Relaxed structures from a DFT study of interstitial Ni at the 90° Shockley partial in Ge (Fd-3m)

They can include metastable forms and reference structures, such as a clean host or a free molecule. Learned potentials proposed many of the starting structures, and made any amorphous part.

The defect in the dipole's cell (Ge576Ni), relaxed in r2SCAN:
577
Lattice="19.6782 -19.7375 0.0104 21.9969 19.7375 -0.0297 0 0 16.0607" pbc="T T T"
Ge 20.507 -16.856 0.017
Ge 22.788 -16.018 0.015
Ge 15.752 -13.557 0.008
Ge 22.697 -13.561 0.009
Ge 18.066 -12.728 0.014
Ge 24.975 -12.695 0.006
Ge 11.007 -10.293 0.016
Ge 18.027 -10.263 0.01
Ge 24.946 -10.254 0.002
Ge 20.348 -9.446 0.007
Ge 20.377 -6.984 0.007
Ge 15.733 -6.158 0.002
Ge 22.701 -6.162 0.002
Ge 29.567 -6.207 0.014
Ge 8.612 -6.143 0.009
Ge 29.588 -3.767 0.02
Ge 8.529 -3.667 -0.002
Ge 15.834 -3.689 0.002
Ge 22.804 -3.701 0.003
Ge 3.831 -2.877 0.021
Ge 18.207 -2.878 0.001
Ge 25.136 -2.878 -0.008
Ge 18.521 -0.426 0.008
Ge 1.133 0.415 0.031
Ge 7.674 2.918 -0.005
Ge 21.149 2.87 0
Ge 35.557 2.856 -0.008
Ge 14.358 3.02 0.016
Ge 30.599 3.589 0.042
Ge 23.496 3.701 -0.001
Ge 37.856 3.718 -0.008
Ge 16.66 3.765 0.003
Ge 30.646 6.09 0.015
Ge 16.721 6.201 0.005
Ge 23.608 6.162 -0.002
Ge 32.995 6.939 -0.017
Ge 19.026 7.007 -0.002
Ge 25.95 6.974 0.001
Ge 25.982 9.443 -0.002
Ge 12.159 9.457 -0.016
Ge 19.047 9.455 0.001
Ge 14.459 10.255 0.021
Ge 21.352 10.278 -0.008
Ge 28.315 10.26 0.01
Ge 21.318 12.734 -0.011
Ge 28.29 12.739 -0.004
Ge 16.722 13.507 -0.017
Ge 23.621 13.563 -0.011
Ge 23.525 16.024 -0.013
Ge 18.906 16.82 -0.012
Ge 31.891 -3.014 0.136
Ge 3.498 -0.414 0.082
Ge 7.951 0.45 0.072
Ge 14.434 12.687 0.052
Ge 13.925 0.642 0.274
Ge 32.416 -0.67 0.623
Ge 11.605 0.649 1.304
Ge 34.7 -0.706 1.639
Ge 11.043 3.002 1.841
Ge 12.198 -6.082 1.944
Ge 12.234 -3.577 1.875
Ge 24.338 0.405 1.935
Ni 35.192 1.53 1.935
Ge 8.717 7.067 1.937
Ge 17.047 -16.853 2.029
Ge 19.343 -16.015 2.027
Ge 19.241 -13.556 2.019
Ge 26.126 -13.527 1.999
Ge 14.53 -12.792 2.02
Ge 21.542 -12.731 2.015
Ge 14.504 -10.295 2.011
Ge 21.505 -10.273 2.012
Ge 28.377 -10.25 1.981
Ge 16.844 -9.461 2.02
Ge 30.691 -9.497 2.001
Ge 9.838 -9.436 2.026
Ge 23.808 -9.439 2.012
Ge 30.682 -7.079 2.006
Ge 16.876 -6.981 2.022
Ge 23.834 -6.987 2.01
Ge 9.844 -6.926 2.013
Ge 19.222 -6.168 2.017
Ge 26.143 -6.17 2.002
Ge 5.035 -3.688 2.035
Ge 19.327 -3.701 2.02
Ge 26.233 -3.717 2.004
Ge 35.223 -3.044 2.02
Ge 21.676 -2.874 2.008
Ge 28.544 -2.914 2.038
Ge 7.356 -2.826 2.044
Ge 14.679 -2.816 1.987
Ge 28.799 -0.45 1.956
Ge 21.966 -0.42 1.989
Ge 17.491 0.424 2.038
Ge 39.377 0.421 1.99
Ge 4.266 2.886 2.016
Ge 17.717 2.881 2.015
Ge 24.651 2.859 1.994
Ge 27.044 3.644 1.991
Ge 20.039 3.706 2.01
Ge 6.511 3.768 1.98
Ge 13.272 3.898 1.997
Ge 27.125 6.126 1.997
Ge 34.175 6.086 1.989
Ge 20.145 6.163 2.006
Ge 13.299 6.303 2.01
Ge 29.487 6.923 2.039
Ge 15.609 7.035 2.013
Ge 22.465 6.993 2.004
Ge 29.507 9.428 2.015
Ge 15.612 9.462 2.024
Ge 22.5 9.455 2.004
Ge 17.904 10.281 2.008
Ge 24.821 10.279 2.003
Ge 17.867 12.725 2.006
Ge 24.796 12.746 2.001
Ge 20.158 13.545 2.001
Ge 27.116 13.58 2.003
Ge 20.061 15.992 1.993
Ge 22.334 16.846 1.994
Ge 22.024 19.31 2.002
Ge 32.969 -6.283 2.097
Ge 15.178 -0.385 2.084
Ge 4.672 0.435 2.089
Ge 31.652 2.771 2.135
Ge 34.072 3.591 2.063
Ge 32.944 -3.859 2.152
Ge 7.086 -0.355 2.197
Ge 31.095 0.35 2.399
Ge 11.741 -0.357 3.608
Ge 11.131 -2.765 3.91
Ge 38.217 -0.456 3.946
Ge 35.833 0.342 3.86
Ge 27.657 0.378 3.937
Ge 9.888 3.854 3.862
Ge 9.874 6.277 3.921
Ge 20.517 -16.85 4.034
Ge 22.795 -16.009 4.033
Ge 15.749 -13.566 4.028
Ge 22.694 -13.558 4.024
Ge 18.064 -12.736 4.025
Ge 24.98 -12.728 4.017
Ge 11.005 -10.302 4.029
Ge 18.03 -10.273 4.022
Ge 24.941 -10.284 4.015
Ge 20.35 -9.454 4.019
Ge 27.233 -9.466 3.997
Ge 13.335 -9.429 4.01
Ge 20.379 -6.994 4.019
Ge 27.234 -7.039 4.007
Ge 13.351 -6.924 3.986
Ge 29.544 -6.308 4.01
Ge 22.698 -6.164 4.016
Ge 8.683 -6.055 4.032
Ge 15.714 -6.13 4.027
Ge 29.569 -3.903 4.022
Ge 22.8 -3.708 4.012
Ge 15.789 -3.648 4.034
Ge 8.67 -3.533 4.024
Ge 3.802 -2.887 4.033
Ge 18.183 -2.863 4.029
Ge 25.121 -2.885 4.007
Ge 3.479 -0.423 4.038
Ge 25.344 -0.429 3.984
Ge 1.153 0.425 4.013
Ge 20.872 0.416 4.032
Ge 28.136 2.811 4.046
Ge 14.293 2.908 3.981
Ge 21.162 2.871 4.014
Ge 35.524 2.858 4.016
Ge 7.623 3.016 4.015
Ge 16.605 3.712 4.017
Ge 23.51 3.698 4.003
Ge 37.833 3.71 4
Ge 16.698 6.165 4.019
Ge 23.62 6.165 4.006
Ge 32.997 6.923 4.015
Ge 19.008 6.984 4.012
Ge 25.965 6.98 4.002
Ge 12.161 7.072 4.014
Ge 19.037 9.435 4.011
Ge 12.154 9.491 4.02
Ge 26.001 9.46 4.004
Ge 14.467 10.246 4.039
Ge 21.341 10.267 4.013
Ge 28.34 10.295 4.014
Ge 21.309 12.723 4.011
Ge 28.338 12.792 4.006
Ge 16.72 13.526 4.024
Ge 23.61 13.552 4.006
Ge 23.505 16.01 4.001
Ge 18.918 16.833 4.001
Ge 36.343 -3.767 4.059
Ge 18.5 -0.41 4.085
Ge 14.035 0.446 4.063
Ge 30.639 6.079 4.081
Ge 14.45 12.668 4.072
Ge 31.799 -3.007 4.176
Ge 30.566 3.576 4.167
Ge 8.051 0.628 4.301
Ge 31.238 -0.654 4.703
Ge 10.361 0.64 5.342
Ge 28.918 -0.646 5.743
Ge 10.923 2.982 5.87
Ge 17.029 -16.861 6.038
Ge 19.33 -16.027 6.042
Ge 19.23 -13.566 6.037
Ge 26.125 -13.51 6.039
Ge 14.555 -12.741 6.03
Ge 21.533 -12.741 6.034
Ge 14.527 -10.262 6.016
Ge 21.495 -10.284 6.031
Ge 28.386 -10.258 5.999
Ge 23.798 -9.457 6.022
Ge 30.686 -9.46 6.036
Ge 9.837 -9.443 6.039
Ge 16.862 -9.446 6.027
Ge 16.891 -6.977 6.023
Ge 23.817 -7.009 6.024
Ge 30.681 -7.039 6.042
Ge 9.844 -6.937 6.035
Ge 19.233 -6.167 6.025
Ge 26.123 -6.205 6.016
Ge 12.192 -6.091 6.01
Ge 26.182 -3.768 6.018
Ge 5.017 -3.71 6.03
Ge 19.341 -3.705 6.024
Ge 12.221 -3.588 5.985
Ge 28.485 -3.023 6.003
Ge 21.688 -2.874 6.022
Ge 35.171 -2.903 6.032
Ge 7.318 -2.823 6.021
Ge 21.982 -0.422 6.033
Ge 34.89 -0.428 5.951
Ge 24.315 0.422 6.013
Ge 39.366 0.412 5.952
Ge 4.273 2.9 6.03
Ge 17.703 2.873 6.028
Ge 24.623 2.875 6.026
Ge 13.233 3.743 5.997
Ge 20.035 3.698 6.019
Ge 26.991 3.687 6.03
Ge 34.302 3.656 6.039
Ge 6.522 3.793 6.043
Ge 34.233 6.135 6.014
Ge 13.268 6.188 6.005
Ge 20.142 6.16 6.02
Ge 27.107 6.156 6.022
Ge 8.734 7.047 5.956
Ge 15.574 6.99 6.027
Ge 22.467 6.982 6.016
Ge 15.594 9.43 6.043
Ge 22.5 9.444 6.017
Ge 29.497 9.453 6.031
Ge 17.896 10.248 6.02
Ge 24.821 10.265 6.015
Ge 17.87 12.69 6.017
Ge 24.79 12.732 6.011
Ge 20.152 13.551 6.017
Ge 27.108 13.561 6.013
Ge 20.065 16.007 6.016
Ge 22.344 16.851 6.012
Ge 22.049 19.319 5.989
Ge 32.98 -6.264 6.085
Ge 32.958 -3.842 6.135
Ge 14.633 -2.814 6.067
Ge 6.805 -0.384 6.13
Ge 4.502 0.432 6.07
Ge 17.32 0.429 6.095
Ge 31.974 2.801 6.137
Ge 29.463 6.964 6.055
Ge 14.894 -0.346 6.203
Ge 32.605 0.392 6.42
Ge 10.23 -0.39 7.62
Ge 27.943 0.343 7.844
Ge 10.852 -2.802 7.916
Ge 36.043 0.383 7.929
Ge 9.891 3.842 7.911
Ge 22.791 -16.016 8.047
Ge 15.738 -13.564 8.044
Ge 22.699 -13.558 8.041
Ge 18.056 -12.736 8.045
Ge 24.977 -12.692 8.038
Ge 11.009 -10.296 8.047
Ge 18.023 -10.268 8.04
Ge 24.949 -10.25 8.033
Ge 13.345 -9.454 8.026
Ge 20.345 -9.449 8.038
Ge 27.251 -9.433 8.007
Ge 13.378 -6.965 8.002
Ge 20.375 -6.987 8.038
Ge 27.27 -6.993 8.023
Ge 15.732 -6.159 8.033
Ge 22.7 -6.163 8.033
Ge 29.577 -6.192 8.045
Ge 8.613 -6.144 8.041
Ge 36.323 -3.791 8.012
Ge 8.529 -3.667 8.029
Ge 15.833 -3.689 8.033
Ge 22.804 -3.701 8.033
Ge 18.206 -2.879 8.032
Ge 25.136 -2.878 8.023
Ge 18.52 -0.426 8.039
Ge 25.518 -0.433 7.955
Ge 38.347 -0.435 7.989
Ge 20.854 0.418 8.019
Ge 28.203 2.811 7.987
Ge 35.525 2.818 8.044
Ge 7.676 2.918 8.025
Ge 21.146 2.87 8.033
Ge 14.357 3.02 8.046
Ge 23.492 3.701 8.033
Ge 37.829 3.706 8.028
Ge 16.66 3.765 8.033
Ge 30.65 6.09 8.044
Ge 16.721 6.201 8.035
Ge 23.608 6.162 8.03
Ge 9.867 6.264 7.965
Ge 33 6.935 8.019
Ge 12.165 7.037 8.007
Ge 19.026 7.007 8.028
Ge 25.95 6.974 8.032
Ge 25.982 9.444 8.029
Ge 12.16 9.458 8.015
Ge 19.047 9.455 8.032
Ge 21.352 10.28 8.025
Ge 28.315 10.26 8.041
Ge 21.317 12.736 8.024
Ge 28.29 12.739 8.027
Ge 16.72 13.51 8.013
Ge 23.62 13.564 8.021
Ge 23.525 16.024 8.021
Ge 18.897 16.834 8.016
Ge 20.511 -16.854 8.05
Ge 29.611 -3.747 8.052
Ge 3.831 -2.877 8.053
Ge 3.5 -0.413 8.116
Ge 1.136 0.416 8.068
Ge 7.952 0.45 8.103
Ge 30.616 3.587 8.074
Ge 14.459 10.255 8.051
Ge 14.434 12.688 8.083
Ge 31.921 -2.986 8.176
Ge 13.925 0.642 8.305
Ge 32.486 -0.644 8.699
Ge 11.605 0.649 9.335
Ge 34.793 -0.632 9.751
Ge 12.234 -3.577 9.906
Ge 11.043 3.002 9.871
Ge 19.237 -13.557 10.049
Ge 26.127 -13.526 10.029
Ge 21.54 -12.731 10.046
Ge 14.503 -10.298 10.042
Ge 21.504 -10.274 10.042
Ge 28.378 -10.248 10.011
Ge 30.692 -9.495 10.03
Ge 23.807 -9.439 10.042
Ge 30.684 -7.077 10.036
Ge 23.835 -6.987 10.04
Ge 9.845 -6.927 10.043
Ge 19.22 -6.17 10.047
Ge 26.145 -6.169 10.032
Ge 12.198 -6.082 9.974
Ge 26.236 -3.716 10.033
Ge 35.222 -3.019 10.041
Ge 21.675 -2.875 10.038
Ge 14.678 -2.816 10.018
Ge 21.966 -0.42 10.019
Ge 28.803 -0.449 9.982
Ge 24.339 0.405 9.966
Ge 39.368 0.419 10.023
Ge 4.271 2.887 10.046
Ge 17.715 2.881 10.046
Ge 24.654 2.859 10.025
Ge 34.174 3.533 10.039
Ge 27.049 3.644 10.02
Ge 20.036 3.706 10.041
Ge 6.514 3.769 10.011
Ge 13.272 3.898 10.027
Ge 27.128 6.126 10.027
Ge 34.16 6.053 10.024
Ge 20.145 6.163 10.037
Ge 13.3 6.303 10.04
Ge 15.609 7.035 10.043
Ge 22.465 6.993 10.035
Ge 8.718 7.068 9.967
Ge 29.508 9.426 10.046
Ge 22.5 9.455 10.035
Ge 17.903 10.283 10.038
Ge 24.821 10.28 10.033
Ge 17.864 12.727 10.037
Ge 24.796 12.746 10.032
Ge 20.153 13.555 10.031
Ge 27.116 13.58 10.034
Ge 20.051 16.006 10.025
Ge 22.33 16.847 10.025
Ge 22.018 19.31 10.035
Ge 17.047 -16.854 10.056
Ge 19.342 -16.015 10.057
Ge 14.506 -12.796 10.05
Ge 16.842 -9.463 10.05
Ge 9.84 -9.438 10.057
Ge 16.875 -6.983 10.052
Ge 32.971 -6.282 10.129
Ge 5.035 -3.688 10.066
Ge 19.326 -3.702 10.05
Ge 28.549 -2.912 10.068
Ge 7.357 -2.826 10.074
Ge 15.177 -0.385 10.115
Ge 4.675 0.435 10.121
Ge 17.491 0.424 10.069
Ge 31.712 2.763 10.146
Ge 29.491 6.921 10.069
Ge 15.612 9.462 10.054
Ge 32.956 -3.859 10.184
Ge 7.088 -0.355 10.228
Ge 31.098 0.354 10.428
Ge 11.741 -0.356 11.638
Ge 11.131 -2.764 11.941
Ge 35.752 0.352 11.857
Ge 9.889 3.854 11.892
Ge 24.981 -12.728 12.046
Ge 24.94 -10.284 12.044
Ge 20.344 -9.46 12.049
Ge 27.233 -9.466 12.027
Ge 13.336 -9.429 12.04
Ge 20.377 -6.998 12.048
Ge 27.234 -7.039 12.037
Ge 13.352 -6.924 12.016
Ge 29.544 -6.309 12.04
Ge 22.696 -6.167 12.045
Ge 22.799 -3.709 12.041
Ge 25.121 -2.885 12.035
Ge 25.349 -0.429 12.013
Ge 38.171 -0.437 11.973
Ge 1.152 0.424 12.043
Ge 27.663 0.379 11.965
Ge 35.487 2.822 12.02
Ge 14.293 2.909 12.012
Ge 21.162 2.871 12.044
Ge 7.624 3.016 12.046
Ge 16.604 3.712 12.048
Ge 23.51 3.698 12.032
Ge 37.811 3.684 12.025
Ge 16.698 6.165 12.049
Ge 23.621 6.165 12.036
Ge 9.874 6.277 11.951
Ge 33 6.923 12.043
Ge 19.008 6.984 12.042
Ge 25.966 6.979 12.032
Ge 12.161 7.072 12.044
Ge 19.036 9.436 12.04
Ge 12.153 9.49 12.05
Ge 26.002 9.459 12.034
Ge 21.34 10.268 12.042
Ge 28.34 10.295 12.044
Ge 21.307 12.725 12.038
Ge 28.338 12.792 12.036
Ge 23.609 13.553 12.036
Ge 23.504 16.01 12.03
Ge 18.899 16.848 12.031
Ge 20.52 -16.851 12.061
Ge 22.797 -16.009 12.061
Ge 15.73 -13.585 12.052
Ge 22.694 -13.559 12.053
Ge 18.05 -12.75 12.055
Ge 11.007 -10.304 12.06
Ge 18.023 -10.283 12.052
Ge 8.683 -6.055 12.061
Ge 15.714 -6.13 12.057
Ge 29.57 -3.904 12.051
Ge 36.33 -3.769 12.08
Ge 15.788 -3.648 12.065
Ge 8.671 -3.533 12.054
Ge 3.801 -2.888 12.062
Ge 18.183 -2.863 12.059
Ge 3.478 -0.423 12.068
Ge 18.5 -0.41 12.116
Ge 14.035 0.446 12.094
Ge 20.872 0.416 12.062
Ge 28.159 2.811 12.067
Ge 30.644 6.08 12.111
Ge 14.467 10.243 12.069
Ge 14.449 12.664 12.102
Ge 16.717 13.526 12.055
Ge 31.8 -3.009 12.204
Ge 30.603 3.575 12.18
Ge 8.053 0.628 12.332
Ge 31.237 -0.655 12.724
Ge 10.361 0.64 13.373
Ge 28.92 -0.648 13.773
Ge 10.923 2.982 13.901
Ge 14.527 -10.263 14.045
Ge 28.385 -10.26 14.029
Ge 26.121 -6.206 14.045
Ge 12.192 -6.091 14.04
Ge 26.178 -3.769 14.046
Ge 12.221 -3.587 14.015
Ge 28.481 -3.026 14.031
Ge 34.883 -0.438 13.987
Ge 24.317 0.421 14.042
Ge 39.351 0.407 13.98
Ge 13.232 3.743 14.028
Ge 20.035 3.698 14.049
Ge 27 3.686 14.049
Ge 34.232 6.136 14.047
Ge 13.268 6.188 14.036
Ge 20.142 6.16 14.049
Ge 8.733 7.046 13.986
Ge 22.467 6.982 14.045
Ge 22.499 9.444 14.045
Ge 17.896 10.247 14.049
Ge 24.821 10.265 14.044
Ge 17.87 12.689 14.045
Ge 24.79 12.732 14.04
Ge 20.15 13.552 14.043
Ge 27.108 13.561 14.042
Ge 20.061 16.009 14.038
Ge 22.341 16.851 14.039
Ge 22.04 19.318 14.013
Ge 17.03 -16.865 14.062
Ge 19.33 -16.029 14.065
Ge 19.229 -13.568 14.065
Ge 26.125 -13.511 14.069
Ge 14.555 -12.742 14.059
Ge 21.532 -12.742 14.062
Ge 21.494 -10.285 14.06
Ge 23.797 -9.458 14.052
Ge 30.685 -9.463 14.065
Ge 9.837 -9.442 14.067
Ge 16.861 -9.447 14.057
Ge 16.891 -6.977 14.053
Ge 23.816 -7.01 14.053
Ge 30.679 -7.042 14.072
Ge 9.844 -6.936 14.065
Ge 32.978 -6.27 14.113
Ge 19.233 -6.167 14.054
Ge 5.017 -3.711 14.059
Ge 19.341 -3.705 14.053
Ge 21.689 -2.874 14.051
Ge 35.168 -2.909 14.066
Ge 7.318 -2.823 14.05
Ge 14.633 -2.814 14.098
Ge 21.983 -0.422 14.063
Ge 4.503 0.432 14.099
Ge 17.32 0.429 14.125
Ge 4.272 2.899 14.06
Ge 17.704 2.874 14.058
Ge 24.629 2.874 14.05
Ge 34.3 3.657 14.065
Ge 6.522 3.792 14.073
Ge 27.108 6.155 14.051
Ge 15.574 6.99 14.058
Ge 29.463 6.964 14.082
Ge 15.594 9.429 14.074
Ge 29.497 9.452 14.06
Ge 32.954 -3.849 14.164
Ge 6.805 -0.384 14.16
Ge 14.894 -0.346 14.233
Ge 31.973 2.801 14.177
Ge 32.597 0.39 14.441
Ge 10.23 -0.39 15.651
Ge 10.852 -2.802 15.947
Ge 27.943 0.34 15.875
Ge 36.072 0.374 15.94
Ge 9.89 3.842 15.942
Ge 27.246 -9.439 16.037
Ge 13.378 -6.965 16.032
Ge 36.328 -3.795 16.042
Ge 38.359 -0.456 16.026
Ge 25.518 -0.434 15.985
Ge 20.855 0.418 16.049
Ge 28.194 2.81 16.015
Ge 9.866 6.263 15.995
Ge 12.165 7.037 16.038
Ge 13.345 -9.454 16.055
Ge 27.262 -7.002 16.053
